Hf2Co12P7 in P-6, neutral P vacancy (site 1 of 3), 42-atom cell
functional: HSE06 hybrid DFT
electronic DOS in a window of about ±0.4 eV centered on the Fermi energy: 0.169 states/eV per atom
DOS spin polarization near EF: 48.49 %
total spin moment ms of the cell: 25.28 μB
maximum site-projected spin moment: 1.758 μB

Fe₂Pt₂PdNi₂ in No. 12, (100)-oriented surface, 8.1 Å film
functional: r2SCAN+rVV10
electronic DOS in a window of about ±0.2 eV centered on the Fermi energy: 0.730 states/eV per atom
DOS spin polarization near EF: -62.55 %
maximum site-projected spin moment: 3.299 μB

Fe₃Pd₂Ni₂ in No. 2
functional: DFT (PBEsol)
net spin moment: 1.5 μB/atom

Ti₃Ir₂Ge₃ in No. 189, Ga_Ge center, 1 in 9
functional: r2SCAN meta-GGA
electronic DOS in a window of about ±0.4 eV centered on the Fermi energy: 0.594 states/eV per atom

InRhF6 in C2/m, sheet, 3 layers
functional: HSE06+D3
theoretical band-gap energy: 3.9 eV

La6CO5 in C2/m, neutral O vacancy (site 3 of 3), 36-atom cell
functional: DFT (PBEsol)
electronic DOS in a window of about ±0.4 eV centered on the Fermi energy: 0.458 states/eV per atom

Pd2PtGe2 in Cmc21
functional: PBEsol+DMFT
maximum dynamically screened moment of a d shell in the paramagnetic state: 0.010 μB
max. d-shell μ_inst: 0.747 μB
quasiparticle mass enhancement factor m*/mb: 1.011

ordered Hf₁.₅Zr₀.₅Rh in No. 99, Ta_Hf center (next to 5 Hf, 4 Rh and 4 Zr), 1 in 12
functional: DFT (PBEsol)
electronic DOS in a window of about ±0.4 eV centered on the Fermi energy: 0.730 states/eV per atom

CuAg₃Cd₂Si₂Te₈ in No. 5
functional: PET-OMat-S (machine-learned potential)
volume: 31 Å3/atom

Sr₃Ag₂Fe₂O₅S₂ in No. 139, V_Fe× center, 28-atom cell
functional: DFT (PBEsol)
remark: not the ground state
electronic DOS in a window of about ±0.4 eV centered on the Fermi energy: 0.260 states/eV per atom
DOS spin polarization near EF: -42.48 %
total spin moment ms of the cell: 10.18 μB
maximum site-projected spin moment: 3.023 μB

ordered W₀.₇₅Mo₀.₂₅ in No. 12
functional: DFT (PBEsol)
electronic DOS in a window of about ±0.4 eV centered on the Fermi energy: 0.524 states/eV per atom

pyrochlore Lu₂Zr₂O₇
functional: optB88-vdW
effective mass of electrons: 0.57 m_e

2H-WS₂ in No. 194, Se_S center, 1 in 16
functional: HSE06+D3(BJ)
theoretical widest DOS gap near the Fermi level EF: 1.269 eV
theoretical HOMO-LUMO gap: 1.269 eV
observed: undoped WS2 (2H, P63/mmc): band gap 1.3 eV (bulk)

RhSi3As2 in P1, Ni substituting for Rh (site 1 of 2), 1 in 6
functional: HSE06 hybrid DFT
theoretical HOMO-LUMO gap: 0.000 eV

Ca₂MgSe₃ in No. 71
functional: HISS
theoretical band-gap energy: 3.7 eV

AlBP₂ in No. 31
functional: HSE06 hybrid DFT
theoretical widest DOS gap near the Fermi level EF: 1.182 eV
theoretical HOMO-LUMO gap: 1.182 eV

In₂AlN₃ in No. 164, (101̄0)-oriented surface, 13.6 Å film
functional: mTASK
theoretical band-gap energy: 0.0 eV

ZrIr in No. 63, (001)-oriented surface, 6.5 Å film
functional: HISS
electronic DOS in a window of about ±0.2 eV centered on the Fermi energy: 0.461 states/eV per atom

RhPt₂B in No. 59, (100)-oriented surface, 8.3 Å film
functional: HSE12s
remark: doubtful: the cells may differ in a second way, such as a distortion that only some of them made, so their differences needn't come from the stated change
work function Φ: 5.3 eV

PrAgPb in No. 186, (101̄0)-oriented surface, 8.4 Å film
functional: DFT (PBEsol)
remark: not the ground state
work function Φ: 4.4 eV

NaO3Cl in P213, Li substituting for Na, 1 in 8
functional: HSE06 hybrid DFT
remark: doubtful: it includes the strain energy of another functional's geometry
substitutional energy: 0.1 eV

chalcopyrite CdGeAs₂, Gd_Cd center, 1 in 8
functional: HSE06 hybrid DFT
remark: doubtful
total spin moment ms of the cell: 7.25 μB
maximum site-projected spin moment: 6.922 μB

AgInSeTe in No. 9, (010)-oriented surface, 13.3 Å film
functional: WC
theoretical minimum vertical band gap: 0.837 eV

K₂TiRuO₆ in No. 225, Ru_Ti× center, 40-atom cell
functional: r2SCAN meta-GGA
electronic DOS in a window of about ±0.4 eV centered on the Fermi energy: 0.485 states/eV per atom